Compound	Case	Functional	Remark	Oxygen-17 quadrupolar coupling C_Q [MHz]	Electric field gradient asymmetry parameter
amorphous InGaZnO4 of low density (5.24 g/cm³)	O atom (bonded to 2 In and 1 Ga; to 2 In, 1 Ga and 1 Zn without the defect; 3.30 Å from the defect) at an O vacancy holding one H (charge -1; as H on metal; the missing O was bonded to 2 In and 1 Ga; nearest metals In at 1.6 Å, In at 2.0 Å, In at 2.9 Å, In at 3.5 Å and Ga at 3.5 Å)	r²SCAN	such values missed their lab check; a learned potential made the glass; metals trap two of the electrons, and in HSE06 such forms are almost never as stable as charge +1	2.82	0.85